| Formula | Space group | Method | 44 component of the elastic stiffness tensor in Voigt notation [GPa] | 55 component of the elastic stiffness tensor in Voigt notation [GPa] | 66 component of the elastic stiffness tensor in Voigt notation [GPa] | 15 component of the elastic stiffness tensor in Voigt notation [GPa] | 25 component of the elastic stiffness tensor in Voigt notation [GPa] | 35 component of the elastic stiffness tensor in Voigt notation [GPa] |
|---|---|---|---|---|---|---|---|---|
| InGeF$_{7}$ | P2$_{1}$ | DFT-r2SCAN | 48.6 | 15.7 | 87.7 | 4.9 | 4.2 | 16.6 |